Q: What does DFT-r2SCAN give for Si5O(PO4)6 [R-3]?
A: The r2SCAN band gap before spin-orbit correction is 6.69 eV.

Task: estimate the DFT-r2SCAN result for CsGeF<sub>5</sub> [Imma, no. 74].
Answer: mean Bader charge on cesium atoms 0.96 e, mean Bader charge on germanium atoms 2.80 e and mean Bader charge on fluorine atoms -0.75 e

Q: What does DFT-r2SCAN give for Au<sub>7</sub>ZnAl<sub>2</sub> [I4/mmm, no. 139]?
A: The unscreened intraband plasma energy is 7.40 eV, the unscreened plasma energy (minimum over polarisation directions) is 6.76 eV, the plasmonic figure of merit −ε′/ε″ at 633 nm is 2.5, the solar absorptance at zero transmittance is 16 %, the fraction of daylight transmitted by a 10-nm-thick film is 34 % and the spectral extent of optical hyperbolicity is 0.00 eV.

Q: What does DFT-r2SCAN give for CaPt(PO<sub>4</sub>)<sub>2</sub> [P-3, no. 147]?
A: The 5d orbital population per Pt atom (occupied states) is 7.6, the normalized first moment of the occupied Pt 5d projected density of states about the VBM is -3.41 eV, the 3p orbital population per P atom (occupied states) is 1.1, the normalized first moment of the occupied P 3p projected density of states about the VBM is -5.45 eV, the 2p orbital population per O atom (occupied states) is 5.0 and the normalized first moment of the occupied O 2p projected density of states about the VBM is -3.31 eV.